Computed values

At the PET-OMat-S (machine-learned potential) level, Fe5As [Cmmm, orthorhombic] shows a formation energy of -0.01 eV per atom.

According to MACE-MPA-0 (machine-learned potential), ScTi2Fe3 [P4/mmm] has a formation energy of -0.30 eV per atom.

At the PBEsol level, ScNiSn [F-43m, cubic] shows a formation energy of -0.66 eV per atom.

According to PET-OMat-S+D3(BJ) (machine-learned potential), Al5N3As2 [C2, monoclinic] has a formation energy of -0.85 eV per atom.

According to r2SCAN, Sc8Al3InSe4 [R-3m, rhombohedral] has a formation energy of -1.06 eV per atom.

According to BEEF-vdW, Zr4GeC2As [P-6m2, hexagonal] (remark: doubtful: it includes the strain energy of another functional's geometry) has a formation energy of -0.91 eV per atom.

According to r2SCAN, titanium(IV) oxide(B) [C2/m, monoclinic] has a formation energy of -3.37 eV per atom. When TiO2 (tetragonal (γ)) is measured, the formation enthalpy is -944 kJ/mol (298 K).

At the r2SCAN level, YCu2Ga2 [P4/nmm, tetragonal] shows a formation energy of -0.50 eV per atom.

According to MACE-MPA-0 (machine-learned potential), Ca3Sn2O7 [Cmc2_1, orthorhombic] has a formation energy of -2.52 eV per atom.

According to PET-OMAD-S (machine-learned potential), Y5Sc3P8 [R-3m, rhombohedral] has a formation energy of -1.61 eV per atom.

According to SevenNet-l3i5+D3(BJ) (machine-learned potential), CdMg4ZnTe6 [Cm] has a formation energy of -0.66 eV per atom.

According to PET-OMAD-S (machine-learned potential), Cu3AgHg2Sn2S4Se4 [P1, triclinic] has a formation energy of -0.26 eV per atom.

At the MACE-MPA-0 (machine-learned potential) level, IrRh2Co4 [C2/m, monoclinic] shows a formation energy of 0.06 eV per atom.

According to HSE06, Mg2IrZn2 [C2/c, monoclinic] (remark: doubtful: it includes the strain energy of another functional's geometry) has a formation energy of -0.30 eV per atom.

At the rVV10 level, WSnS3Se [Pmm2, orthorhombic] shows a formation energy of -0.36 eV per atom.

At the PBEsol level, WNi6Cu5 [Cmmm, orthorhombic] shows a formation energy of 0.00 eV per atom.